First-principles data

When the (114) surface of VGaAl2 [I4/mmm] is calculated with r²SCAN+rVV10, the vacuum work function is 4.43 eV.
When KBaCdPTe [No. 36] is calculated with r²SCAN+rVV10, the G is 13 GPa and the elastic modulus (E) is 32 GPa.
When a (310)-oriented Zr<sub>6</sub>GeSb surface [No. 81] is calculated with DFT (r2SCAN), the specific surface energy is 1.63 J/m^2.
When a (0001)-oriented BC<sub>7</sub> surface [No. 194] is calculated with r²SCAN+D4, the vacuum work function is 5.46 eV.
We ran DFT (r2SCAN) on Ba<sub>4</sub>PdPt<sub>3</sub>Si<sub>4</sub> [No. 146] and found that its bulk modulus B<sub>0</sub> is 77 GPa.
When Rb<sub>3</sub>Li<sub>2</sub>ZnAsTe<sub>2</sub> [No. 59] is calculated with HSE06+D3, the E<sub>f</sub> is -0.97 eV/atom.
When InGa<sub>3</sub>Te<sub>4</sub> [No. 160] is calculated with hybrid DFT (HSE06), the calculated band gap E<sub>g</sub> is 0.99 eV.
We ran r²SCAN+rVV10 on IrAsTe [No. 198] and found that its V/N is 19.7 A^3/atom.
When PbThI<sub>6</sub> [No. 163] is calculated with DD-r²SCANH with spin-orbit coupling, the DD-r²SCANH direct–fundamental gap difference E<sub>g</sub>,dir − E<sub>g</sub> is 0.00 eV.
We ran HSE06, as a correction to r²SCAN+rVV10 on the (001) surface of CsRbLiGaAs2 [C2/m] and found that its HSE06 ionization potential is 1.65 eV and its EA (HSE06, most stable surface) is -0.06 eV.
We ran DFT (r2SCAN) on Nd<sub>3</sub>AcCu<sub>4</sub>O<sub>12</sub> [No. 204] and found that its bulk modulus B<sub>0</sub> is 178 GPa.
When an Ag interstitial defect (Ag<sub>i</sub>) in In<sub>4</sub>ZrSe<sub>2</sub>S<sub>6</sub> [No. 160] is calculated with r²SCAN+rVV10 (remark: may include the filling of a band), the Ag binding energy (one added atom) is -0.34 eV.
When a (121)-oriented GdAl surface [No. 57] is calculated with DFT (r2SCAN), the vacuum work function is 3.16 eV.
When palladium selenate (PdSeO<sub>4</sub>) [No. 15] is calculated with r²SCAN+rVV10, the G is 17 GPa and the elastic modulus (E) is 43 GPa.
We ran DFT (r2SCAN) on the (30-31) surface of CaPd5 [P6/mmm] and found that its vacuum work function is 4.29 eV.
We ran r²SCAN+rVV10 on a (001)-oriented ZnSn<sub>2</sub>Se<sub>5</sub> surface [No. 2] and found that its specific surface energy is 0.15 J/m^2.